Calculated properties

Crystal; Case; Method; Length of the newly formed N-Si bond in the product [angstrom]
(0001) face of beta-Si3N4 bearing 6.0 fluorine atoms and 6.0 NH per square nanometer; ligand transfer F* + Ga(NMe2)3 → NMe2* + GaF(NMe2)2, which hands NMe2 to a top Si atom (originally bonded to 3 N and 1 F), A = 1.50 nm² per surface cell; r2SCAN+rVV10; 1.71